First-principles data

HSE06 ΔSCF on r²SCAN geometries run on amorphous phase of InGaZnO4 (3 K/ps quench), O atom (neighbours Ga at 1.81 Å (which has 4 O), Ga at 1.84 Å (4 O), In at 2.21 Å (6 O); H at 2.24 Å; 2.24 Å from the defect) at an O vacancy holding two H (charge 0; as two H on metals; the missing O was bonded to 2 In and 1 Zn; nearest metals In at 2.0 Å, In at 2.1 Å, Zn at 2.2 Å, Ga at 2.9 Å and Zn at 3.3 Å) (remark: not checked against measurements; a learned potential made the glass) finished: core-level O 1s binding-energy shift (relative to its element's mean in the defect-free film) = -0.06 eV
r²SCAN-D4//ωB97X-D3(BJ) run on gas-phase dissociative ionization e⁻ + GeMe2(OH)2 → GeMe(OH)2 + CH3⁺ + 2 e⁻ (remark: not checked against measurements) finished: thermochemical threshold energy at 0 K = 13.27 eV
r²SCAN on r²SCAN+rVV10 geometries run on CoSi2(111) (bare, Si-Co-Si termination), surface Co atom (bonded to 7 Si, and to Hf of the adsorbate; 0.6 Å below the adsorbate-free surface's top heavy atom; one of 3 alike) beside intact adsorbed Hf(NMe2)4, 0.91 nm⁻² coverage finished: Bader charge of Co (ground state) = -1.14 e, Bader charge of Co (with the core hole, counting its charge) = -0.86 e
PBE0-D3(BJ) run on gas-phase reaction [MoF5]2 → 2 MoF5 (remark: not checked against measurements; a ground state's spin is unsure) finished: dissociation enthalpy at 298 K = 100.1 kJ/mol, reaction entropy at 298 K and 1 bar = 208 J/(mol K)
RPBE//r²SCAN+rVV10 run on clean tungsten (110) surface, reaction Hf(MeCp)2Me(OMe) → C14H19HfO* + H* (by C-H scission; Hf(MeCp)2Me(OMe) = methoxo(methyl)bis(methylcyclopentadienyl)hafnium), 1.13 nm² surface unit cell (remark: r2SCAN+rVV10 missed its lab check on barriers; crowded by its periodic images; the adsorbed molecule has a nearly broken bond) finished: activation barrier (from the adsorbed state) = 0.18 eV
LDA on r²SCAN+rVV10 geometries run on tetragonal PbTiO3(001) thin film (space group P4mm) with palladium (001) top and bottom electrodes shorted together, 17 cation planes thick, ending in TiO2, fcc Pd strained to fit the film, abrupt single-domain model (remark: not checked against measurements; carriers spilled into the film in r2SCAN+rVV10, so barriers and fields reflect a pinned band edge, not the interface) finished: out-of-plane electric field in the film (negative if it opposes the polarization) = -3.0 MV/cm
transition-state theory on PBEsol with r²SCAN+rVV10's prefactor run on isolated Mo adatom on Cu(100) whose top layer contains Pd at a fraction of 1/4 (remark: not checked against measurements; the added element's arrangement is assumed) finished: rate per path of hopping in the easiest direction (25 °C) = 69 s⁻¹, rate per path of hopping in the easiest direction (100 °C) = 9400 s⁻¹, rate per path of hopping in the easiest direction (250 °C) = 2.5e+06 s⁻¹, rate per path of hopping in the easiest direction (400 °C) = 5.7e+07 s⁻¹
r²SCAN+rVV10 on r²SCAN geometries run on an extra Na atom in amorphous Al3O3N, charge +1, mean over cells (remark: not checked against measurements; a learned potential made the glass; a lower path may be missing) finished: barrier to migrate 10 Å from its lowest site = 2.90 eV
r²SCAN ΔSCF on r²SCAN+rVV10 geometries run on dehydrated amorphous SiO2 with strained, exposed Si sites and 1.4 free OH/nm², C atom (in C5H5Mg; bonded to H, 2 C and Mg; one of 5 alike) of reacted MgCp2 (split into C5H5Mg (on O) and C5H5 (on Si)), 0.69 nm⁻² coverage (remark: not checked against measurements; one small patch, and a learned potential made the glass; the surface is metastable, as it has a lower form; other products may be lower) finished: core-level C 1s binding-energy shift (relative to C bonded to H, 2 C and Mg in gaseous MgCp2) = 0.27 eV, initial-state part of the C 1s shift (relative to C bonded to H, 2 C and Mg in gaseous MgCp2) = 0.75 eV, final-state (screening) part of the C 1s shift (relative to C bonded to H, 2 C and Mg in gaseous MgCp2) = -0.48 eV
binary-encounter-Bethe (BEB) theory on Hartree-Fock orbitals with an ωB97M-V threshold run on gaseous Nb(NtBu), name: (tert-butylimido)niobium (remark: not checked against measurements; Hartree-Fock's electronic state may differ from DFT's) finished: peak total electron-impact ionization cross section = 19.1 Å², electron energy at the peak of the ionization cross section = 68 eV
PBEsol run on wurtzite Al0.83Sc0.17N alloyed with Ga at 50% of the cation sites, fully relaxed Ga24Al16Sc8N48 supercell, one special quasi-random structure finished: lattice constant a = 3.214 Å, lattice constant c = 5.136 Å
PBEsol on r²SCAN geometries run on zirconium in P63/mmc, Li_Zr at the (0001) I2 stacking fault (remark: not checked against measurements) finished: segregation energy (on the site nearest the fault plane, negative if bound) = 0.064 eV, segregation energy (on the lowest site near the fault, negative if bound) = -0.062 eV
optB86b-vdW run on bilayer heterostructure of H-WSTe atop WSe2 (stacking sequence AbA BaB, S-W-Te with S at the interface), sites labeled bottom to top, uppercase for anions and lowercase for cations, strained to the same lattice parameter (remark: not checked against measurements) finished: valence band maximum relative to the vacuum above = -3.824 eV, conduction band minimum relative to the vacuum above = -3.215 eV
HSE06 on r²SCAN geometries run on amorphous mixed oxide of indium, gallium and zinc in the atomic proportions 2:1:1, O atom (bonded to 1 In, 2 Ga and 1 Zn at 1.88 to 2.48 Å), sample 6, generated by quenching, no defect introduced (remark: such values missed their lab check; a learned potential made the glass) finished: quadrupole coupling C_Q of ¹⁷O = 2.83 MHz
ωB97M-V/C-PCM//B3LYP-D4 run on aqueous-phase reaction of the OH⁻ anion with the cyclic silicon nitride cluster Si(OH)2NH(SiH2NH)2 that breaks the Si–N bond of Si(OH)2-NH, 3 additional explicit water molecules, 1 M etchant, associative pathway, not the lowest path found (remark: this method missed its lab check; ωB97M-V's Si-N barriers are far below those from measured etch rates) finished: Gibbs energy barrier at 25 °C (largest rise from the reactants or any minimum reached first) = 52.8 kJ/mol
LAK on r²SCAN geometries run on 3C-SiC crystal (F-43m) with 1.8×10²¹ phosphorus atoms per cubic centimeter incorporated on 3.7% of its silicon sites, without spin-orbit coupling, periodic arrangement of neutral dopant atoms, undoped bulk r2SCAN cell dimensions (remark: not checked against measurements) finished: shift of the valence band edge on doping (aligned at the host's cores) = -0.056 eV, spectral weight kept by the valence band edge = 98 %, share of the valence band edge on P = 0.7 %, shift of the conduction band edge on doping (aligned at the host's cores) = -0.123 eV, spectral weight kept by the conduction band edge = 99 %, share of the conduction band edge on P = 6.1 %
HSE06 on r²SCAN+rVV10 geometries run on free-standing (0001) film of 8 cation layers cut from layered hexagonal (P63/mmc) AlN, hkl relative to a 3.3 Å × 3.3 Å × 4.1 Å cell, unpassivated (remark: not checked against measurements) finished: surface energy (mean of both faces) = 0.88 J/m², energy relative to the bulk wurtzite (P63mc) phase = 356.9 meV per cation, energy of the crystal that it was cut from relative to the bulk wurtzite (P63mc) phase = 227.8 meV per cation, magnitude of the difference between its faces' vacuum levels = 0.00 eV
DD-r²SCAN run on silicon, Au_{Si}-Al_{Si} complex, N↑ − N↓ equivalent to 2 μB at q = 0 and 1 μB at q = -1 (remark: the spin is unsure; such barriers missed their lab check, and real ones can be far lower) finished: Marcus capture barrier (electron capture at charge 0) = 0.36 eV, Marcus capture barrier (hole capture at charge -1) = 0.38 eV
r²SCAN+rVV10 run on pyridine adsorbed on bare InP(110), coverage 0.68 per nm², intact finished: net Bader charge on the adsorbate = 0.07 e, vacuum level shift on adsorption = -0.91 eV
optB88-vdW//r²SCAN+rVV10 run on clean molybdenum (110) surface, reaction SiMe3(NHSiMe3) → hmds* + H* (by N-H scission; SiMe3(NHSiMe3) = hexamethyldisilazane), 1.12 nm² surface unit cell (remark: r2SCAN+rVV10 missed its lab check on barriers) finished: activation barrier (from the adsorbed state) = 0.74 eV, transition-state energy (relative to the separated reactants) = -0.18 eV
LAK on r²SCAN geometries run on amorphous mixed oxide of indium, gallium and zinc in the atomic proportions 3:1:2, Ga atom (bonded to 4 O; to 5 O without the defect; 3.46 Å from the defect) at interstitial H (charge +1; as a hydroxyl; nearest metals Zn at 2.5 Å, In at 2.5 Å, Zn at 2.7 Å, In at 2.8 Å and Ga at 3.5 Å) (remark: such values missed their lab check; a learned potential made the glass; includes a lasting rearrangement of the glass) finished: quadrupole coupling C_Q of ⁷¹Ga = -13.2 MHz
ωB97M-V/C-PCM//B3LYP-D4 with no outer waters and a literature proton hydration energy run on the aqueous half-reaction [MnF4(H2O)2]⁻ + e⁻ ⇌ [MnF4]²⁻ + 2 H2O (remark: the same calculation in ωB97M-V/SMD missed its lab check) finished: standard reduction potential vs SHE = 0.11 V
PBE0-D3(BJ)//ωB97X-D3(BJ) run on gas-phase dissociative ionization e⁻ + CoMe(CO)3 → CoMe(CO)2⁺ + CO + 2 e⁻ (remark: not checked against measurements; the double hybrid and the other functionals disagree; a ground state's spin is unsure) finished: thermochemical threshold energy at 0 K = 8.72 eV
RPBE on rescaled r²SCAN geometries run on additional Cl atom in a-TaN, no ZPVE, mean of per-cell values (remark: not checked against measurements; a most stable site has a host atom moved to another place, and a lower one may have been missed; the glass itself settled at a site, which makes this unsure; a learned potential made the glass) finished: solution energy at the most stable site (per atom, from Cl2 gas) = -0.18 eV
ωB97X-D3(BJ) run on homogeneous gas reaction WCl5 + SiH3 → WCl4 + SiH3Cl (abstraction route) finished: reaction entropy at 298 K and 1 bar = 7.3 J/(mol K), zero-point contribution to the reaction enthalpy = 8.6 kJ/mol
ωB97X-D3(BJ) run on gaseous CuBr⁻, doublet, anion of: copper monobromide finished: Hirshfeld charge on the Cu atom = -0.40 e, Hirshfeld charge on the Br atom = -0.60 e, Hirshfeld spin population on the Cu atom = 0.92, Hirshfeld spin population on the Br atom = 0.08
ωB97M(2)//PBE0-D3(BJ) run on gaseous Fe(hfac)2, hfac: hexafluoroacetylacetonato finished: energy of the triplet relative to the quintet = 32.1 kJ/mol
HSE06 run on wurtzite beryllium oxide in P63mc, In_{Be} (remark: this method missed its lab check on levels) finished: zero phonon line (hole capture at charge 0) = 6.38 eV, relaxation energy (hole capture at charge 0) = 1.24 eV, mean phonon energy (hole capture at charge 0) = 100 meV, lower bound on the Huang Rhys factor (hole capture at charge 0) = 12.4, classical barrier to nonradiative capture (hole capture at charge 0) = 5.33 eV, emission peak if radiative (hole capture at charge 0) = 5.14 eV
DD-RSH-CAM run on tetragonal BaTiO3 in P4mm, Ta on Ti's site (remark: the perfect host is probably unstable at 0 K) finished: distance from the Ta atom to its nearest neighbour, O (charge +1) = 1.89 Å, displacement of the Ta atom from the lattice site (charge +1) = 0.09 Å, distance from the Ta atom to its nearest neighbour, O (charge 0) = 1.92 Å, displacement of the Ta atom from the lattice site (charge 0) = 0.12 Å
r²SCAN+rVV10 run on amorphous SiOCN (hydrogen content 11 at.%, cell composition Si40O40N18C10H14), reaction Si-N + HCl → Si-Cl + H-N of one molecule with one Si-N bond, at one 1.75 Å bond picked for a low product, with the attacked Si bonded to 2 O and 2 N, and the leaving N to 3 Si at angles of 125° and 126° to the bond, in the product (remark: the glass is a bond-switching model) finished: distance from the attacked Si to the leaving N = 3.23 Å, distance from the attacked Si to the molecule's Cl = 2.00 Å, distance from the molecule's Cl to the transferred H = 3.28 Å, distance from the leaving N to the transferred H = 1.01 Å
ωB97M-V//ωB97X-D3(BJ) run on gas-phase dissociative electron attachment e⁻ + SiMe(NH2)3 → Si(NH2)3⁻ + CH3 (remark: not checked against measurements) finished: thermochemical threshold energy at 0 K = 3.28 eV
transition-state theory on ωB97M-V//PBE0-D3(BJ) run on gas-phase reaction GaMe2(NHiPr) → GaMe2(NH2) + propene (remark: not checked against measurements) finished: log10 of the high-pressure rate constant in s⁻¹ (200 °C) = -19.5, log10 of the high-pressure rate constant in s⁻¹ (300 °C) = -13.7, log10 of the high-pressure rate constant in s⁻¹ (400 °C) = -9.6